DFT results

With r2SCAN, from the Fermi surface, we obtain for θ-Al2Cu (I4/mcm, #140) a mean plasma frequency of 8.58 eV.

Calculations on Ga2CaS4 (Cccm, #66) with DFT (r2SCAN) yield a shear modulus of 26 GPa and a Young's modulus of 66 GPa.

With r2SCAN+U (on a learned potential's structures, which DFT didn't relax again where its forces were small, with any size correction from that potential's own relaxations), we obtain for GaScCa3Si3O12 (Ia-3, #206) a migration barrier for interstitial Cu along the easiest path of 1.23 eV.

With DFT (r2SCAN), we obtain for NiHg4Ag8Ge3O16 (P1, #1) an energy of formation of -0.7 eV per atom.

With DFT (r2SCAN), we obtain for V3Zr2Si4 (Pnma, #62) (NSP calculation) a density of 5.55 g/cm³, a cohesive energy of 5.71 eV/atom and a states at Fermi level of 0.52 per eV per atom.

Calculations on hexagonal GeSb4Te7 with vdW-DF3-opt2 yield a density of 6.39 g/cm³ and an energy above competing phases of 0 meV/atom. Experiment gives it a density of 6.503 g/cm³ (trigonal, calculated from lattice parameters).

Calculations on the neutral point defect Va_{Te} in HgAg2GeTe4 (I-42m, #121) (Te-rich conditions) with r2SCAN+rVV10 yield a defect formation energy of 1.5 eV.

With r2SCAN+rVV10, we obtain for V8N (P42/mnm, #136) a volume of 12 Å³ per atom.